DFT results

[transition-state theory on HSE06-D3(BJ)//r2SCAN+rVV10 with a ωB97M-V cluster correction] α-cristobalite SiO2(101) with a single-silanol surface concentration of 4.9 × 10¹⁴ cm⁻², reaction O-WF5* + HCOOH → O-WF4(O2CH)* + HF (co-reactant's ligand exchange; following O-H* + WF6 → O-WF5* + HF; the grafted W is bonded to one O of the surface), simulation cell of area 1.63 nm² (remark: r2SCAN+rVV10 missed its lab check on barriers; a higher saddle may lie on the way; the products lie above the transition state): log10 of the rate constant of crossing the barrier in s⁻¹ (from the adsorbed state, 300 °C) = 2.2, log10 of the rate constant of crossing the barrier in s⁻¹ (from the adsorbed state, 400 °C) = 3.6